SevenNet-l3i5 (machine-learned potential) gives GeSi3 (P-4m2, #115) a polycrystalline shear modulus in the Voigt-Reuss-Hill approximation of 44.20 GPa, a Young's modulus (Voigt–Reuss–Hill average) of 113.1 GPa, a C11 of 150.0 GPa, a C12 of 45.64 GPa, a C13 of 61.81 GPa and a C33 of 131.8 GPa.
PET-OMat-S (machine-learned potential) predicts that VZr2CN2 (P3m1, #156) has a polycrystalline shear modulus in the Voigt-Reuss-Hill approximation of 146.1 GPa, a Young's modulus (Voigt–Reuss–Hill average) of 364.7 GPa, a C11 of 428.9 GPa, a C12 of 146.6 GPa, a C13 of 150.5 GPa and a C33 of 416.1 GPa.
DFT-PBEsol gives zirconium disulfide (ZrS2) (P2_1/c, #14) a polycrystalline shear modulus in the Voigt-Reuss-Hill approximation of 38.60 GPa, a Young's modulus (Voigt–Reuss–Hill average) of 97.82 GPa, a Poisson's ratio (Voigt–Reuss–Hill average) of 0.267, an isotropic aggregate VP of 5.297 km/s and a polycrystalline transverse sound velocity of 2.987 km/s.
SevenNet-0 (machine-learned potential) predicts that yttrium orthoferrite (YFeO3) (Pm-3m, #221) has a polycrystalline shear modulus in the Voigt-Reuss-Hill approximation of 75.68 GPa, a Young's modulus (Voigt–Reuss–Hill average) of 197.9 GPa, a C11 of 284.3 GPa, a C12 of 114.8 GPa, a C44 of 70.17 GPa and a Poisson's ratio (Voigt–Reuss–Hill average) of 0.307.
PET-MAD-S 1.6 (machine-learned potential) predicts that Sn3Sb5 (P4mm, #99) has a polycrystalline shear modulus in the Voigt-Reuss-Hill approximation of 17.60 GPa and a Young's modulus (Voigt–Reuss–Hill average) of 45.48 GPa.
PET-OMAD-S (machine-learned potential) gives gallium arsenide (GaAs) (P6_3/mmc, #194) a polycrystalline shear modulus in the Voigt-Reuss-Hill approximation of 11.48 GPa, a Young's modulus (Voigt–Reuss–Hill average) of 32.80 GPa, an energy relative to zinc blende of 287.6 meV per atom, a Poisson's ratio (Voigt–Reuss–Hill average) of 0.428, an isotropic aggregate VP of 3.797 km/s and a polycrystalline transverse sound velocity of 1.347 km/s. In the lab, GaAs (F-43m) shows a shear modulus of 48.7 GPa, a Young's modulus of 116 GPa, a Poisson's ratio of 0.23 and a transverse speed of sound of 3.35 km/s (single crystal, 300 K, piezoelectrically active shear mode). In the lab, GaAs (cubic, F-43m) shows a longitudinal speed of sound of 5.2 km/s.
DFT (LDA) gives In4TeSe2S (R3m) a polycrystalline shear modulus in the Voigt-Reuss-Hill approximation of 16.21 GPa, a Young's modulus (Voigt–Reuss–Hill average) of 41.89 GPa, a C11 of 68.52 GPa, a C12 of 23.29 GPa, a C13 of 21.13 GPa and a C33 of 42.33 GPa.
PET-MAD-S 1.6+D3(BJ) (machine-learned potential) predicts that Rb2Ca2Cl5Br (Cmmm, #65) has a polycrystalline shear modulus in the Voigt-Reuss-Hill approximation of 13.59 GPa, a Young's modulus (Voigt–Reuss–Hill average) of 34.79 GPa, a Poisson's ratio (Voigt–Reuss–Hill average) of 0.280, an isotropic aggregate VP of 4.062 km/s, a polycrystalline transverse sound velocity of 2.247 km/s and a Debye temperature from elastic constants of 236.4 K.